First-principles data

α-cristobalite GeO2 (space group P41212), Ag substituting for Ge, 1 in 8
functional: r2SCAN meta-GGA
net spin magnetisation per cell: 1 μ_B
max. atomic spin moment ms: 0.203 μ_B

tavorite-type HFeSO5 (space group C2/c), neutral O vacancy (site 2 of 3), 32-atom cell
functional: DFT-LDA
remark: not the ground state; doubtful: the moment doesn't fit the electron count, so bands are partly filled on this k-mesh
net spin magnetisation per cell: 18.32 μ_B
max. atomic spin moment ms: 3.761 μ_B

orthorhombic Sr3Sn2O7 (space group Cmcm, #63), In-for-Sr substitution (In_{Sr}) (5-fold site), 1-in-6 replacement
functional: DFT-LDA
remark: doubtful
net spin magnetisation per cell: 0.003 μ_B
max. atomic spin moment ms: 0.001 μ_B

tetragonal PbC4O4 (space group I41/amd, #141), neutral C vacancy (V_{C}) (3-fold site), 36 atoms per supercell
functional: mBEEF
net spin magnetisation per cell: 2 μ_B
max. atomic spin moment ms: 0.833 μ_B

AgGaGeSe4 (space group I-4), Ni substituting for Ga, 1 in 5
functional: MS0
net spin magnetisation per cell: 3 μ_B
max. atomic spin moment ms: 1.487 μ_B

wolframite-type MgWO4 (space group P2/c, #13), Co-for-W substitution (Co_{W}), 25% Co doping
functional: LDA+U
net spin magnetisation per cell: 3 μ_B
max. atomic spin moment ms: 1.325 μ_B

Fe7Al4Ge6 (space group Im-3m), Cu substituting for Fe (6-fold site), 1 in 14
functional: GGA-PBEsol
remark: doubtful
net spin magnetisation per cell: 14.4 μ_B

tetragonal Rh5Ni2 (space group I4/mmm, #139), neutral Rh vacancy (V_{Rh}) (site 3 of 3), 35 atoms per supercell
functional: r2SCAN meta-GGA
remark: doubtful
net spin magnetisation per cell: 14.05 μ_B

trigonal HgB2C8N8 (space group P-3m1, #164), neutral B vacancy (V_{B}), 38 atoms per supercell
functional: optB88-vdW
net spin magnetisation per cell: 1 μ_B
max. atomic spin moment ms: 0.905 μ_B

rhombohedral Ca4IrO6 (space group R-3c, #167), Zr-for-Ca substitution (Zr_{Ca}) (6-fold site), 1-in-16 replacement
functional: TASK
net spin magnetisation per cell: 2 μ_B
max. atomic spin moment ms: 0.540 μ_B

orthorhombic MoPO4 (space group Cmcm, #63), neutral Mo self-interstitial (Mo_{i}), 48 atoms per supercell
functional: SCAN
remark: not the ground state; doubtful
net spin magnetisation per cell: 18 μ_B
max. atomic spin moment ms: 2.550 μ_B

MgCdZn6S8 (space group P-42m), Bi substituting for Zn (site 1 of 3), 1 in 12
functional: DD-RSH-CAM
net spin magnetisation per cell: 1 μ_B
max. atomic spin moment ms: 0.261 μ_B

AsP, Ge substituting for As in a sheet, 25% Ge
functional: DFT-LDA
remark: doubtful
net spin magnetisation per cell: 0.440 μ_B
max. atomic spin moment ms: 0.060 μ_B

tetragonal LiCuAl2Se4 (space group I-42m, #121), Ge-for-Al substitution (Ge_{Al}), 1-in-8 replacement
functional: GGA-PBEsol
remark: doubtful
net spin magnetisation per cell: 0.091 μ_B
max. atomic spin moment ms: 0.014 μ_B

tetragonal Cu2HgSnTe4 (space group I-42m, #121), Re-for-Hg substitution (Re_{Hg}), 1-in-4 replacement
functional: MS-PBEl
remark: doubtful: the moment doesn't fit the electron count, so bands are partly filled on this k-mesh
net spin magnetisation per cell: 0.630 μ_B
max. atomic spin moment ms: 0.373 μ_B

tetragonal NbAsO5 (space group P4/n, #85), Hf-for-Nb substitution (Hf_{Nb}), 1-in-4 replacement
functional: r2SCAN+rVV10
net spin magnetisation per cell: 1 μ_B
max. atomic spin moment ms: 0.631 μ_B